Computed values

Formula & Symmetry & System & Functional & Remark & Result \\
\hline
cubic aluminium arsenide & F-43m, no. 216 & sheared along [110] on (001), cell otherwise free to relax & PBEsol & not checked against measurements & critical engineering shear strain at the stress peak 29.9 % \\
alpha-quartz silicon(IV) oxide & P3_221, no. 154 & pair made of C incorporated on the O sublattice and Ga incorporated on the Si sublattice, lowest-energy configuration for each charge state & HSE06 & the supercell may bias an open shell's anisotropy; not checked against measurements & minimum principal component of the elastic dipole tensor for q = 0 (positive = expansive) -18.3 eV; middle principal value of the elastic dipole tensor P_ij at q = 0 (positive = expands the crystal) 2.0 eV; maximum eigenvalue of the elastic dipole tensor P_ij for q = 0 (positive = expansive) 14.2 eV \\
tetragonal Lu2Au2In & P4/mbm, no. 127 & - & HSE06 & not checked against measurements; the lattice has imaginary phonons at 295 K in one or more functionals & ρλ along the a axis at constant λ 28.3 ×10⁻¹⁶ Ω m²; (ρ₀λ)_c, constant mean free path 8.85 ×10⁻¹⁶ Ω m²; directionally averaged resistivity–mean free path product, constant-λ approximation 16.3 ×10⁻¹⁶ Ω m² \\
AlI3* → AlI2* + I* on Cl-precovered Al/Ni-terminated NiAl(110) (7.5 Cl/nm²) & - & lateral cell area: 0.94 nm² & harmonic transition-state theory on RPBE//rev-vdW-DF2 & the saddle has no imaginary mode on a rigid slab; any barrier to entering the layer is left out; may be too fast, as any rise to the separated fragments isn't counted & common logarithm of the reaction probability per surface collision from the gas phase at 300 °C, layer blocking not included -10.8 \\
C on Si's site with added H near the interface of SiO2 on the polar faces of 4H-SiC & - & 1.4 Å into the 4H-SiC from interface 2, the C face, (000-1), of 4H-SiC against SiO2 & HISS & one site in one model; a metastable level in HSE06; includes a wider rearrangement of the stack; its depth differs with its charge; the same calculation in HSE06 missed its lab check & thermodynamic charge-state transition energy (+3/+2) measured from the valence band top of 4H-SiC 1.38 eV \\
wurtzite aluminium nitride & P6_3mc, no. 186 & pair made of B incorporated on the Al sublattice and Zr incorporated on the Al sublattice, charge -1, Cs symmetry, local vibrational mode: the highest of 2, mainly a stretch of N-B & RPBE at r2SCAN's lattice & - & harmonic wavenumber ν̃ 1107 cm⁻¹ \\
a-LaAlO3 & - & one Ar atom, min.-energy site, 1 cell, d(center–nearest atom) = 2.52 Å in pristine glass, min. contact d(Ar···O) = 2.73 Å & r2SCAN+rVV10 & not checked against measurements; a learned potential made the glass & gas insertion energy E_ins (w.r.t. the free gas, negative for binding) 0.80 eV; ZPE correction to the solution energy 0.03 eV \\
gas-phase ion-pair formation e⁻ + YCl3(NMe3) → YCl3⁻ + NMe3⁺ + e⁻ & - & - & PBE0-D3(BJ)//ωB97X-D3(BJ) & not checked against measurements & reaction threshold energy from thermochemistry at 0 K 7.74 eV \\
entrance-channel complex of the protolysis HfF4(g) + HN(CH3)2(g) → Hf(N(CH3)2)F3(g) + HF(g) & - & S = 0 & ωB97X-D3(BJ) & - & entropy relative to the separated reactants at 298 K and 1 bar -154.6 J/(mol K); total Hirshfeld charge of the reactant 1 fragment -0.28 e \\
a-InGaZnO (In:Ga:Zn = 4:2:3) & - & Zn atom (bonded to 4 O; 4.00 Å from the defect) at interstitial H (charge +1; as a hydroxyl; nearest metals In at 2.6 Å, In at 2.7 Å, In at 2.8 Å, In at 2.9 Å and Ga at 3.1 Å) & LAK on r2SCAN geometries & such values missed their lab check; a learned potential made the glass & C_Q(⁶⁷Zn) 32.6 MHz \\
amorphous In-Ga-O with In:Ga = 1:5 & - & O atom (bonded to 2 In and 2 Ga at 1.84 to 2.52 Å), quenched structure 3, no defects & HSE06 on r2SCAN geometries & such values missed their lab check; a learned potential made the glass & NQCC C_Q for ¹⁷O 3.59 MHz \\
(0001)-oriented wurtzite-type Al0.86B0.14N between N-terminated MoN(0001) electrodes at zero bias & - & monodomain layer 8 cation planes thick, lower-fraction cation ordered into zigzag chains, abrupt junctions, MoN (NiAs prototype) strained to be commensurate with the layer & RPBE on r2SCAN+rVV10 geometries & not checked against measurements; the electrode is strained by up to 6.4%; an electrode reconstructed; sensitive to spin & electric field across the film thickness (negative when opposing the polarisation) -8.1 MV/cm \\
Zn2SnO4 (P4122) with substitutional Ce_Zn on 3.12% of Zn sites, 7.7×10²⁰ /cm³ & - & neutral dopants periodically arranged on sites with 4-fold oxygen coordination, undoped lattice constants from r2SCAN, SOC omitted & TASK on r2SCAN geometries & not checked against measurements; the relaxation didn't fully converge; one dopant per cell can't show mixed charge states & number of conduction-band electrons per donor 1 \\
cubic gallium monophosphide & - & Ba incorporated on the Ga sublattice & r2SCAN with HSE06 band edges & such peaks were too low in GaN; this method missed its lab check on levels & emission maximum assuming radiative electron capture by a center of charge 0 0.87 eV \\
SiH3(NMe2) adsorbed on hydroxylated MgO(111), with 13.1 bridging OH per nm² & - & undissociated, 1.09 molecules/nm² & r2SCAN+rVV10 & - & Q_Bader(adsorbate), net 0.02 e; vacuum-level change caused by the adsorbate -0.05 eV \\
an O vacancy with added 2 H near the interface of monoclinic HfO2(001) on amorphous SiO2 & - & 0.2 Å into the monoclinic HfO2 from interface 1 & HISS & one site in one model; shallow levels aren't counted; the passivant doesn't stay bonded at the defect; the defect moves or rebonds away from this site; a nearby site is lower; a lower state of another sort isn't counted; includes a wider rearrangement of the stack & lowest-formation-energy charge state at the VBM of monoclinic HfO2 4 e; q_stable (E_F at CBM of m-HfO2) -2 e \\